Calculated properties

1. trigonal Pd2SbTe3 in No. 164: r²SCAN occupation n_4d per Pd atom 9.2, occupied Pd 4d band center relative to the Fermi level -3.66 eV, occupation n_5s per Sb atom 1.8, occupied Sb 5s band center relative to the Fermi level -9.02 eV, occupation n_5p per Sb atom 3.1, occupied Sb 5p band center relative to the Fermi level -2.97 eV
2. Na3Sm2DySe6 in C2/m: r2SCAN+rVV10 shifted to the HSE06 gap (remark: 4f levels left out) direct absorption onset at α = 1 μm⁻¹ 3.42 eV, computed excess of the optical onset over the energy gap 0.86 eV, direct absorption onset at α = 10 μm⁻¹ 3.49 eV, α_dir(589 nm) 0.00 per μm, η_max of an ideal 0.5 μm thick solar cell (direct transitions only) 1.2 %
3. monoclinic K3Hg2PtO6 in No. 12: r²SCAN net magnetization 0.065 T, spin polarization P at the Fermi energy -98 %
4. YZr4Co5 in P4/mmm: r²SCAN Im ε_inter at ħω = 0.5 eV 39, Im ε_inter at ħω = 0.75 eV 21, Im ε_inter at ħω = 1 eV 15, Im ε_inter at ħω = 1.25 eV 13, Im ε_inter at ħω = 1.5 eV 13, Im ε_inter at ħω = 2 eV 17